Cd5HgSe3Te3 (Pm) | SCAN (remark: doubtful: it includes the strain energy of another functional's geometry) | formation energy -0.49 eV atom⁻¹
Zr2PdNiCu2In2 (P-4m2) | HSE (remark: doubtful: it includes the strain energy of another functional's geometry) | formation energy -0.52 eV atom⁻¹